DFT results

crystal & symmetry & case & functional & density of states within about 0.4 eV of the Fermi energy [states/eV per atom] \\
\hline
Sb$_{4}$AsTe$_{7}$ & P$\bar{3}$m1 & substitutional phosphorus impurity at the arsenic site (PAs), 1 in 4 & r2SCAN+D3(BJ) & 0.363 \\
intermetallic HfTi$_{6}$Sn$_{4}$ & R$\bar{3}$m & neutral missing hafnium atom (VHf), 44-atom cell & DFT-PBEsol & 1.096 \\